First-principles data

RhPd3Y2Ge4 (C222, no. 21), point defect Co_Pd (4-fold site), 1 in 9
functional: DFT-PBEsol
remark: doubtful: it relaxed to a cell whose proportions differ from the given one's by over 8%
density of states within about 0.4 eV of the Fermi level: 0.490 states/eV per atom

Ni2LaGeN (C2/c, no. 15), point defect Va_Ni[0], 30-atom cell
functional: HSE12s
density of states within about 0.4 eV of the Fermi level: 0.376 states/eV per atom

Ni5GeAs (P4/mmm, no. 123), point defect As_i[0], 28-atom cell
functional: MS-PBEl
density of states within about 0.4 eV of the Fermi level: 0.636 states/eV per atom

RhIrW, film, in (010) orientation,, about 9 Å thick (on the ordered crystal's own axes), with Ni for the outermost Ir
functional: DFT-PBEsol
density of states within about 0.2 eV of the Fermi level: 0.966 states/eV per atom